{"formula": "MoTeSe", "sg": "Pnma", "xc": "HSE06 with spin-orbit coupling", "HSE06 direct–fundamental gap difference including SOC [eV]": 0.00, "SOC-induced band gap narrowing (HSE06) [eV]": 0.10}
{"formula": "Ca3In2As4", "sg": "Pnnm", "xc": "r2SCAN+rVV10, averaged at 300 K", "average effective mass of holes [m0]": 0.28}
{"formula": "tetragonal indium sulfide", "sg": "I4_1md", "lab value": "In2S3 (SOL-A): formation enthalpy = -85 kcal/mol (298 K)", "xc": "HSE06 hybrid DFT", "ΔHf [eV per atom]": -0.64}
{"formula": "KNbMoO6", "sg": "P1", "xc": "r2SCAN with independent particles and HSE06's gap, at 589 nm", "double refraction at 589 nm (if that is longer than the direct-gap wavelength)": 0.168, "index of refraction at λ = 589 nm (if hν is below the direct bandgap)": 2.31}